First-principles data

Ag1 O13 Sb5 (Cmcm, #63)
functional: r2SCAN meta-GGA
gap slope with pressure: 6.9 meV/GPa
computed gap slope with log volume: -0.93 eV
computed least direct gap slope with log volume: -1.01 eV
hydrostatic bulk modulus: 134 GPa

F6 Mg1 Ti1 (R-3, #148)
functional: r2SCAN meta-GGA
gap slope with pressure: 167 meV/GPa
computed gap slope with log volume: -2.18 eV
computed least direct gap slope with log volume: -2.34 eV
hydrostatic bulk modulus: 13.0 GPa

O9 Se3 Te1 (Cc, #9)
functional: r2SCAN meta-GGA
gap slope with pressure: -15.4 meV/GPa
computed gap slope with log volume: 0.31 eV
computed least direct gap slope with log volume: -0.27 eV
hydrostatic bulk modulus: 20.0 GPa

As1 Rh1 Ti1 (F-43m, #216)
functional: r2SCAN meta-GGA
gap slope with pressure: 2.1 meV/GPa
computed gap slope with log volume: -0.36 eV
computed least direct gap slope with log volume: -5.93 eV
hydrostatic bulk modulus: 171 GPa